Simulation summary

When AlB$_{3}$N$_{2}$As$_{2}$ (No. 25) is calculated with rVV10, the enthalpy of formation is 0.08 eV per atom.

When ordered ZnS$_{0.5}$Te$_{0.5}$ (No. 156) is calculated with PBE+D3 (remark: doubtful: it includes the strain energy of another functional's geometry), the enthalpy of formation is -0.57 eV per atom.

We ran GGA-PBE on Ni$_{6}$HgSn (No. 166) (remark: doubtful: it includes the strain energy of another functional's geometry) and found that its enthalpy of formation is 0.13 eV per atom.

We ran r²SCAN on ordered In$_{0.5}$Al$_{1.5}$O$_{3}$ (No. 8) and found that its enthalpy of formation is -2.92 eV per atom.